DFT results

bare W(110) slab, surface W atom (bonded to 10 W, and to C and Ru of the adsorbate; 0.1 Å above the adsorbate-free surface's top heavy atom) beside reacted tricarbonyl(1,3-cyclohexadiene)ruthenium (split into C8H8O2Ru (on W) and CO (on W)), θ = 0.88 nm⁻²; PBEsol ΔSCF on r²SCAN+rVV10 geometries (remark: its lab check passed, but had no case like this; other products may be lower); W 4f7/2 BE (vs. E<sub>F</sub>, one-point calibration to experiment) 31.37 eV; tungsten 4f7/2 core-electron binding energy shift (ΔCEBE) from the same level in the substrate -0.02 eV